crystal; space group; functional; Fermi-level DOS projected onto Pb 6s orbitals (per eV per Pb atom); Fermi-level DOS projected onto Pb 6p orbitals (per eV per Pb atom); Fermi-level DOS projected onto Np 6d orbitals (per eV per Np atom); Fermi-level DOS projected onto Np 5f orbitals (per eV per Np atom); Fermi-level DOS projected onto S 3p orbitals (per eV per S atom)
K3PbNp3S8; R-3m, no. 166; r2SCAN+rVV10; 0.00; 0.019; 0.067; 1.26; 0.034